DFT results

With HSE06, with the vacuum from r2SCAN+rVV10, we obtain for the TlGaO2 (0001) surface (R32, no. 155) an ionisation energy by HSE06 of 5.79 eV and an electron affinity by HSE06 at the most stable face of 2.62 eV. With HSE06, with the vacuum from r2SCAN+rVV10, we obtain for the ordered CuAlSe0.5S1.5 (100) surface (Pm, no. 6) (against: TiO2) an ionisation energy by HSE06 of 5.45 eV and an electron affinity by HSE06 of 3.05 eV. Calculations on the ordered ZnTe0.5Se0.5 (100) surface (P-4m2, no. 115) with HSE06, with the vacuum from r2SCAN+rVV10 yield an ionisation energy by HSE06 of 5.78 eV and an electron affinity by HSE06 at the most stable face of 3.75 eV. With HSE06, with the vacuum from r2SCAN+rVV10, we obtain for the (0001) surface of TlScSe2 (R-3m) an ionisation energy by HSE06 of 3.37 eV and an electron affinity by HSE06 at the most stable face of 2.47 eV.